Calculations on silicon on the gallium site with added hydrogen near the interface of a-Al₂O₃ on a-InGa₃Zn₂O₈ (at a depth of 2.0 Å in amorphous InGa₃Zn₂O₈ from interface 1) with r²SCAN (remark: one site in one model; the passivant doesn't stay bonded at the defect; its depth differs with its charge; not checked against measurements) yield an E_bind (> 0 if bound) relative to interstitial H 5.5 Å into amorphous InGa₃Zn₂O₈, E_F at VBM (a-InGa₃Zn₂O₈) of -0.28 eV, a hydrogen binding energy with respect to interstitial H 5.5 Å into amorphous InGa₃Zn₂O₈ (positive = bound), Fermi level in the middle of the amorphous InGa₃Zn₂O₈ band gap of -0.28 eV and an energy to release H to an interstitial site 5.5 Å into amorphous InGa₃Zn₂O₈, Fermi level at the CBM of amorphous InGa₃Zn₂O₈ of -0.28 eV.